Simulation summary

| formula | symmetry | theory | refractive index at 589 nm (along a) | refractive index at 589 nm (along b) | refractive index at 589 nm (along c) |
|---|---|---|---|---|---|
| Cs2HgBrCl3 | Immm, No. 71 | r2SCAN+rVV10 shifted to the HSE06 gap | 1.87 | 1.94 | 1.85 |